Calculated properties

clean surface of HfO2 in the amorphous phase, surface Hf atom (bonded to 5 O, and to S of the adsorbate; 1.7 Å below the adsorbate-free surface's top heavy atom) beside reacted H2S (split into SH (on Hf) and H (on O)), surface concentration Γ = 0.84 nm⁻² | PBEsol ΔSCF on r²SCAN+rVV10 geometries (remark: its lab check passed, but had no case like this; one small patch, and a learned potential made the glass; its calibration, in a metal, may not carry over; other products may be lower; less sure for a transition metal in a compound) | core-level Hf 4f7/2 binding energy (from the vacuum level of the adsorbate-free surface, calibrated to one measured line) 21.45 eV
hydroxylated (111) surface of bixbyite-type In2O3 with a bridging OH coverage of 3.4 nm⁻², Hf atom (in C12H33HfN4; bonded to 4 N, and to O of the surface) of reacted Hf(NEtMe)4 (turned into C12H33HfN4 (with H from the slab, on O)), surface concentration Γ = 0.56 nm⁻² | HSE06 ΔSCF on r²SCAN+rVV10 geometries (remark: its lab check passed, but had no case like this; its calibration, in a metal, may not carry over; other products may be lower; less sure for a transition metal in a compound) | core-level Hf 4f7/2 binding energy (from the vacuum level of the adsorbate-free surface, calibrated to one measured line) 20.39 eV
hydroxylated monoclinic ZrO2(001) surface (7.5 bridging OH/nm²), Hf atom (in C7H11HfN; bonded to N and 5 C, and to 3 O of the surface) of the adsorbed product of the step O-H* + O-Hf(C5H5)(NMe2)2* → (O)2Hf(C5H5)(NMe2)* + HNMe2 (earlier: HfCp(NMe2)3 binds at O-H and loses NMe2 as HNMe2), surface concentration Γ = 0.93 nm⁻² | HSE06 ΔSCF on r²SCAN+rVV10 geometries (remark: its lab check passed, but had no case like this; its calibration, in a metal, may not carry over; the product may have lower forms; less sure for a transition metal in a compound) | core-level Hf 4f7/2 binding energy (from the vacuum level of the adsorbate-free surface, calibrated to one measured line) 21.18 eV
clean (110)-oriented InP surface, Hf atom (bonded to 3 N and 5 C) of intact adsorbed HfCp(NMe2)3, surface concentration Γ = 0.68 nm⁻² | HSE06 ΔSCF on r²SCAN+rVV10 geometries (remark: its lab check passed, but had no case like this; its calibration, in a metal, may not carry over; less sure for a transition metal in a compound) | core-level Hf 4f7/2 binding energy (from the vacuum level of the adsorbate-free surface, calibrated to one measured line) 21.03 eV